Computed values

the sodium lanthanum titanium oxide NaLaTi<sub>2</sub>O<sub>6</sub> in R3, #146 was studied in DD-r²SCANH, where its calculated maximum bandgap in the neighbourhood of the Fermi energy equals 4.214 eV and its calculated ε(lowest unoccupied) − ε(highest occupied) equals 4.214 eV.